DFT results

At the GGA-PBEsol level, CaCo2Ge2 (space group Fmmm) (remark: doubtful: it relaxed to a cell whose proportions differ from the given one's by over 8%) shows a density of states within about 0.4 eV of the Fermi level of 0.554 states/eV per atom and a highest zone-centre vibration of the computed cell of 307.9 cm⁻¹. According to HSE06, orthorhombic ordered Cd0.25Mg0.75Te (space group Pmm2, no. 25) has a lowest optical phonon at the zone centre (negative if imaginary) of 39.19 cm⁻¹.